N12 gives Os₅Ru₄As₆ [R3, #146] (remark: doubtful: it includes the strain energy of another functional's geometry) an energy of mixing from Ru3As2 and Os3As2 in the P-3m1 structure of 0.469 meV/atom.